DFT results

Task: estimate the SOGGA result for a neutral As interstitial in Ga2Al5As7 [Cm] (42-atom cell, from the pure elements) (remark: doubtful: it includes the strain energy of another functional's geometry).
Answer: defect formation enthalpy ΔHf 3.13 eV

Q: What does rSCAN give for a sheet of In4SeS3?
A: The electron effective mass m* is 0.24 m₀.

Task: estimate the HSE06 hybrid DFT result for a neutral In vacancy (site 2 of 2) in Au12AgIn3 [Amm2] (32-atom cell).
Answer: DOS near EF (about ±0.4 eV) 0.263 states/eV per atom

Q: What does r2SCAN meta-GGA give for the (001) surface of TiSnS4 [P21/c] (6.1 Å film) (remark: doubtful: the cells may differ in a second way, such as a distortion that only some of them made, so their differences needn't come from the stated change)?
A: The computed direct gap Eg,dir is 1.242 eV.

Q: What does optPBE-vdW give for ScPdCuNi₃ [R3m, no. 160]?
A: The DOS near EF (about ±0.4 eV) is 1.244 states/eV per atom and the ΔE_mix vs. F4̄3m ScPdNi₄ and F4̄3m ScPdCu₄ is 2.018 meV per atom.

Task: estimate the HSE06 hybrid DFT result for yttrium oxytungstate (Y₂WO₆) [P4₂/mnm, no. 136].
Answer: computed maximum bandgap in the neighbourhood of the Fermi energy 4.057 eV and computed E_gap (HOMO-LUMO) 4.057 eV

Task: estimate the TM result for a (110)-oriented surface of ScHfIr₂ [P4/mmm, no. 123] (11.0 Å thick film).
Answer: work function 4.27 eV

Task: estimate the HSE06 hybrid DFT result for a (110)-oriented surface of Sc₅PdGa₄ [P4/mmm, no. 123] (4.7 Å thick film).
Answer: computed band gap 0.00 eV

Task: estimate the r2SCAN meta-GGA result for a P substitutional on O (3-fold site) in Y₂ScAlO₆ [C2/m, no. 12] (substituted fraction x = 1/36).
Answer: cell spin magnetic moment 1 μ_B and maximum atom-resolved spin moment 0.392 μ_B

Task: estimate the r2SCAN meta-GGA result for Ru₃Pt₂Ni [P3m1, no. 156].
Answer: DOS near EF (about ±0.2 eV) 1.207 states/eV per atom, G_Hill 104.8 GPa, VRH Young's modulus 280.6 GPa, elastic stiffness c11 458.0 GPa, elastic stiffness c12 212.2 GPa and elastic stiffness c13 200.3 GPa

Task: estimate the DFT-LDA result for a (010)-oriented surface of ordered In₀.₂₅Al₀.₇₅P₀.₅As₀.₅ [Cm, no. 8] (6.0 Å thick film).
Answer: computed band gap 0.47 eV

Task: estimate the r2SCAN meta-GGA result for ordered NaTa₀.₅Nb₀.₅O₃ [R3, no. 146].
Answer: computed band gap 3.29 eV

Task: estimate the HISS result for a neutral Cu vacancy in CuRhF6 [P-31c] (48-atom cell) (remark: doubtful: the cells may be in different spin or electronic states, so their differences needn't come from the stated change).
Answer: computed maximum bandgap in the neighbourhood of the Fermi energy 1.550 eV, computed E_gap (HOMO-LUMO) 1.083 eV and maximum atom-resolved spin moment 1.285 μ_B

Q: What does r2SCAN meta-GGA give for Ga₄BP₅ [I4̄m2, no. 119]?
A: The cell parameter a is 3.705 angstrom and the c is 26.79 angstrom.

Q: What does optPBE-vdW give for a neutral vacancy on the Zr sublattice in ZrPd₆Zn [P4/mmm, no. 123] (32 atoms per supercell)?
A: The DOS near EF (about ±0.4 eV) is 0.785 states/eV per atom.

Q: What does PET-OMAD-S (machine-learned potential) give for CuPdAu7 [P312]?
A: The G_Hill is 27.74 GPa, the VRH Young's modulus is 78.82 GPa, the ω_max(Γ) of the simulation cell is 173.8 1/cm, the ΔE_mix vs. P3̄1m Pd₂Au₇ and P3̄1m Cu₂Au₇ is -5.375 meV per atom, the νH is 0.421 and the polycrystalline longitudinal sound velocity is 3.383 km s⁻¹.

Q: What does DFT-LDA give for SnPbSi₆C₄Ge₄ [Amm2, no. 38] (remark: doubtful: it includes the strain energy of another functional's geometry)?
A: The ΔE_mix vs. Fmm2 SnSi₃C₂Ge₂ and Fmm2 PbSi₃C₂Ge₂ is 0.990 meV per atom.

Task: estimate the HSE06 hybrid DFT result for BaInP [P4/nmm, no. 129].
Answer: average volume per atom 33.4 A^3/atom

Q: What does HSEsol give for a (100)-oriented surface of ordered Mg₀.₅Zn₀.₅Se [Pmn2₁, no. 31] (8.2 Å thick film)?
A: The computed direct gap Eg,dir is 3.259 eV.

Q: What does PET-MAD-S 1.6 (machine-learned potential) give for CaMgCu [P2₁/c, no. 14]?
A: The compression modulus is 40 GPa.

Task: estimate the r2SCAN+rVV10 result for a Rh substitutional on Ni in BaCo₃NiO₈ [R3̄m, no. 166] (substituted fraction x = 1/4).
Answer: cell spin magnetic moment 3 μ_B and maximum atom-resolved spin moment 0.470 μ_B

Task: estimate the DFT (PBEsol) result for silver aluminum selenide (AgAlSe₂) [R3̄m, no. 166].
Answer: formation enthalpy -0.50 eV/atom

Task: estimate the DFT (PBEsol) result for Cs2KRbCa4Bi4 [I4mm].
Answer: average volume per atom 42.3 A^3/atom

Q: What does PET-MAD-S 1.6 (machine-learned potential) give for a Sn substitutional on Sb (site 4 of 4) in HgGa₄Sb₄Se [Cm, no. 8] (substituted fraction x = 1/12)?
A: The energy of substitution is 0.66 eV.